Simulation summary

N on C's site with added H near the interface of nitrided SiO2 on the polar faces of 4H-SiC, 4H-SiC (0001) Si-face/SiO2 after nitridation, interface 1, 3.8 Å into the 4H-SiC by DFT-r2SCAN (remark: one site in one model; shallow levels aren't counted; its depth differs with its charge) -> most stable defect charge state at the valence-band edge of 4H-SiC 2 e, q(EF = EC), 4H-SiC 0.00 e
interstitial C defect in the near-interface region of an Al2O3/4H-SiC(0001) stack, a-Al2O3/4H-SiC(000-1) C-face, interface 2, 1.7 Å into the a-Al2O3, q = 0: 1 Al + 2 O neighbours, q = -4: 2 Al + 1 O neighbours by TASK (remark: one site in one model; shallow levels aren't counted; includes a wider rearrangement of the stack; its rebonding leaves an atom further out short of a bond; involves a charge that breaks a bond of the interface's own; the defect moves or rebonds away from this site) -> most stable defect charge state at the valence-band edge of 4H-SiC 0.00 e, q(EF = EC), 4H-SiC -4 e